Simulation summary

formula  space group  case  functional  remark  result
divanadium nitride  P-31m  substitutional Ru on the vanadium site (Ru_V), rich limits from the elemental reference phases or the onset of spontaneous vacancy formation, neglecting secondary compound phases  DFT-r2SCAN  not checked against measurements  E_sol(Ru), V-rich, μ_Ru = E_bulk(Ru) 2.11 eV; E_sol(Ru), N-rich, μ_Ru = E_bulk(Ru) 0.47 eV
amorphous Si₃₆O₇₅H₆ cell representing SiO₂ with one OH per six silicon atoms  -  one Ar atom, lowest-energy site in one cell, centered 3.49 Å from the nearest atom of the pristine glass, shortest contact Ar–O 3.49 Å  PBE0-D3(BJ) on r²SCAN+rVV10 geometries  not checked against measurements; the glass is a bond-switching model  solution energy E_sol (gas-phase reference, negative = bound) -0.26 eV
Cu interstitial in a-NbN  -  relaxed from the largest voids, site-averaged  PBEsol on r²SCAN geometries  not checked against measurements; a learned potential made the glass; the glass settled further at some sites  formation energy in the Cu-rich limit (bulk Cu reference) 0.30 eV
organosilicate glass (SiCOH) with CH2 as a quarter of its bridges (modelled as Si32C16O48H32)  -  one Xe atom, at one cell's lowest site, centred 2.97 Å from the nearest atom of the undisturbed glass, closest contact Xe to H 3.07 Å  rev-vdW-DF2 on r²SCAN+rVV10 geometries  not checked against measurements; the glass is a bond-switching model  solution energy E_sol (gas-phase reference, negative = bound) -0.35 eV